crystal; symmetry; method; remark; formation energy [eV/atom]; lab value
lanthanum rhodium silicide LaRhSi2; R-3m; PET-OMAD-S (machine-learned potential); -; -1.0; -
Ag2RbKCs2Sb2; Pm; HSE06; -; -0.4; -
Nb-Mn-Al compound NbMn4Al; F-43m; HSE06; -; 0.1; -
CaRb2Cl2Br2; I4/mmm; r²SCAN+rVV10; -; -2.4; -
Hf2TiS6; C2/m; r2SCAN; doubtful: it includes the strain energy of another functional's geometry; -1.7; -
titanium zirconium niobium nitride TiZr3Nb2N6; P-6m2; r2SCAN; -; -1.6; -
niobium tungsten titanium carbide NbW2TiC4; Cmm2; PET-OMat-S (machine-learned potential); -; -0.2; -
Ga2Cu2S3Se; R3m; r2SCAN; doubtful: it includes the strain energy of another functional's geometry; -0.4; -
hafnium tantalum zirconium nitride Hf2TaZr3N6; R32; WC; doubtful: it includes the strain energy of another functional's geometry; -2.0; -
Cu-Sn compound Cu3Sn; P6_3/mmc; r2SCAN; -; 0.0; Cu3Sn (orthorhombic Cu3Ti type, Pmmn): formation enthalpy -32.8 kJ/mol
Nb-Mo-Zn compound Nb2MoZn; P4/mmm; BLYP; -; 0.0; -
potassium lutetium indium oxide K2LuInO4; P2/m; MACE-MPA-0+D3(BJ) (machine-learned potential); -; -2.4; -